Calculated properties

Crystal	Symmetry	Functional	E_form [eV atom⁻¹]	observed
TiVRhIn	F-43m	r2SCAN meta-GGA	-0.5	-
Ba5Al5Sb	P-6m2	r2SCAN meta-GGA	-0.5	-
Y2Ni4AsP3	P-4m2	r2SCAN meta-GGA	-1.0	-
AlNS2Cl4	Pnma	r²SCAN+rVV10	-0.9	-
Ba2Mg3Ge4	C2/m	r2SCAN meta-GGA	-0.6	-
C14H12CoN4	C2/c	r²SCAN+rVV10	0.0	-
ZrNiGeAs	P4/nmm	r2SCAN meta-GGA	-0.7	-
NaCu2MnBr6	C2/c	r²SCAN+U+rVV10	-0.9	-
Mg3V4(PO4)6	P-1	r²SCAN+U	-2.7	-
Cs3TbTm2Te6	C2/m	r²SCAN+rVV10	-1.6	-
cubic caesium manganese chloride	-	r²SCAN+U+rVV10	-2.0	CsMnCl3 (CsMnCl3-I, rhombohedral, R-3m): formation enthalpy -228.8 kcal/mol (298 K, solution calorimetry)
C14H16N4O3	P-1	r²SCAN+rVV10	-0.2	-
Zr3CuS	Cmcm	r2SCAN meta-GGA	-0.8	-
CsIn7S9	Pmmn	r²SCAN+rVV10	-0.9	-
Rb3(AsF6)Cl2	C2/m	r2SCAN meta-GGA	-2.5	-
Sr3P2S8	P-3m1	r2SCAN meta-GGA	-1.4	-
RbK4I4Br	I4/m	r²SCAN+rVV10	-1.7	-
Yb2PI	R-3m	r²SCAN+rVV10	-1.6	-
Y6GeC2S3	C2/m	r2SCAN meta-GGA	-1.5	-
Fe2Al9Si4O24	C2/m	r²SCAN+U	-3.1	-
Sc5MgSb6	C2/m	r²SCAN+rVV10	-1.0	-
Al2VS4	C2/m	r2SCAN meta-GGA	-1.2	-
Tm3Pd4Ge4	Immm	r2SCAN meta-GGA	-1.0	-
Zr6Pd5Pt	P-1	r2SCAN meta-GGA	-0.7	-